With optB88-vdW, we obtain for the (100) surface of orthorhombic FeS2 (4.4 Å thin film) a work function φ of 4.78 eV.